First-principles data

When an iron dopant on a nickel site (FeNi) in Ni₂Al₃ [P3̄m1, #164] is calculated with PBEsol on r2SCAN geometries, the magnetic moment of Fe is 0 μB.